Calculated properties

Compound & Space group & Case & Theory & Remark & Result \\
\hline
CrBr2 & C2/m & double counting: following, kelvin: 600 & PBEsol+DMFT at 600 K, paramagnetic & - & DMFT-calculated electronic gap of the paramagnet 1.4 eV; largest dynamically screened local magnetic moment along a single axis in the paramagnetic phase (DMFT) 4.0 μB; largest equal-time local moment along one axis in DMFT 4.05 μB \\
ε-Fe2N & P-31m & double counting: following, kelvin: 600 & PBEsol+DMFT at 600 K, paramagnetic & - & DMFT-calculated electronic gap of the paramagnet 0.0 eV; mass enhancement m*/m from DFT+DMFT 4.3; γ$_{DMFT}$ per f.u. 53.7 mJ/(mol K²); largest dynamically screened local magnetic moment along a single axis in the paramagnetic phase (DMFT) 1.9 μB; largest equal-time local moment along one axis in DMFT 2.49 μB \\
Fe$_3$GaH & Pm$\bar{3}$m & double counting: fixed, kelvin: 600 & PBEsol+DMFT at 600 K with a fixed double counting, paramagnetic & - & DMFT-calculated electronic gap of the paramagnet 0.0 eV; mass enhancement m*/m from DFT+DMFT 4.5; γ$_{DMFT}$ per f.u. 132.1 mJ/(mol K²); largest dynamically screened local magnetic moment along a single axis in the paramagnetic phase (DMFT) 1.7 μB; largest equal-time local moment along one axis in DMFT 2.26 μB \\
TmCuO3 & R3c & double counting: following, kelvin: 600 & PBEsol+DMFT at 600 K, paramagnetic & 4f levels left out; 4f moments left out & DMFT-calculated electronic gap of the paramagnet 0.0 eV; mass enhancement m*/m from DFT+DMFT 1.4; γ$_{DMFT}$ per f.u. 4.7 mJ/(mol K²); largest dynamically screened local magnetic moment along a single axis in the paramagnetic phase (DMFT) 0.1 μB; largest equal-time local moment along one axis in DMFT 0.95 μB \\
α″-Fe$_8$N & - & double counting: fixed, kelvin: 600 & PBEsol+DMFT at 600 K with a fixed double counting, paramagnetic & - & DMFT-calculated electronic gap of the paramagnet 0.0 eV; largest dynamically screened local magnetic moment along a single axis in the paramagnetic phase (DMFT) 2.5 μB; largest equal-time local moment along one axis in DMFT 2.74 μB \\
B$_2$LuMn$_3$ & P6/mmm & double counting: fixed, kelvin: 600 & PBEsol+DMFT at 600 K with a fixed double counting, paramagnetic & - & DMFT-calculated electronic gap of the paramagnet 0.0 eV; largest dynamically screened local magnetic moment along a single axis in the paramagnetic phase (DMFT) 1.7 μB; largest equal-time local moment along one axis in DMFT 2.45 μB \\
FeIr$_4$Mn & P4/mmm & double counting: fixed, kelvin: 600 & PBEsol+DMFT at 600 K with a fixed double counting, paramagnetic & - & DMFT-calculated electronic gap of the paramagnet 0.0 eV; largest dynamically screened local magnetic moment along a single axis in the paramagnetic phase (DMFT) 2.8 μB; largest equal-time local moment along one axis in DMFT 3.17 μB \\
BaNb$_3$O$_7$ & I$\bar{4}$m2 & double counting: following, kelvin: 600 & PBEsol+DMFT at 600 K, paramagnetic & - & DMFT-calculated electronic gap of the paramagnet 0.0 eV; mass enhancement m*/m from DFT+DMFT 1.1; γ$_{DMFT}$ per f.u. 4.9 mJ/(mol K²); largest dynamically screened local magnetic moment along a single axis in the paramagnetic phase (DMFT) 0.1 μB; largest equal-time local moment along one axis in DMFT 1.49 μB \\